Calculations on NbFe2In (space group Fm-3m) with DFT-PBEsol yield a volume of 14 A^3/atom.
With MACE-MPA-0 (machine-learned potential), we obtain for Sr$_{4}$Au$_{4}$As$_{3}$P (space group No. 44) (remark: without LO-TO splitting) an ω$_{max}$(Γ) of 268 cm⁻¹.
Calculations on TiZn$_{2}$ intermetallic (space group No. 189) with DFT (LDA) (remark: doubtful: it includes the strain energy of another functional's geometry) yield an E$_{form}$ of -0.2 eV per atom.
With DFT-PBEsol, we obtain for SrAlZn$_{2}$Ga intermetallic (space group No. 44) a ρ(300 K) of 13 uOhm cm.
With AM05, we obtain for CaLaPdZn$_{2}$ intermetallic (space group No. 5) a D(E) averaged from about 0.4 eV below to about 0.4 eV above E$_{F}$ of 0.626 states/eV per atom and an alloy formation enthalpy from the Immm parent compounds Ca$_{2}$PdZn$_{2}$ and La$_{2}$PdZn$_{2}$ of 13.48 meV/atom.
With rVV10, we obtain for BiSb$_{3}$Te$_{6}$ (space group No. 6) an E$_{form}$ of -0.1 eV per atom.
Calculations on InGaSeTe (space group No. 156) with optB88-vdW (remark: without LO-TO splitting) yield an ω$_{max}$(Γ) of 262 cm⁻¹.
With optB86b-vdW, we obtain for Ba$_{2}$Sr$_{2}$Mg$_{4}$SiGe$_{3}$ (space group No. 107) a D(E) averaged from about 0.4 eV below to about 0.4 eV above E$_{F}$ of 0.155 states/eV per atom.
With DFT-PBEsol, we obtain for SrSn$_{5}$ intermetallic (space group No. 191) (remark: doubtful) a D(E) averaged from about 0.2 eV below to about 0.2 eV above E$_{F}$ of 0.465 states/eV per atom.
Calculations on TiPd$_{7}$ intermetallic (space group No. 139) with DFT-PBEsol yield an elastic modulus C$_{33}$ of 267.6 GPa, an elastic modulus C$_{44}$ of 105.9 GPa, a ν$_{H}$ of 0.337, a longitudinal sound speed in the polycrystalline material of 5.170 km/s, an isotropic aggregate V$_{S}$ of 2.567 km/s and a Θ$_{D}$ (elastic) of 351.6 K.
With MS-B86bl, we obtain for BaYAu$_{2}$ intermetallic (space group No. 123) an E$_{form}$ of -0.8 eV per atom.
Calculations on BiAs$_{3}$S$_{6}$ (space group No. 11) with r2SCAN+D3(BJ) yield an E$_{form}$ of -0.2 eV per atom.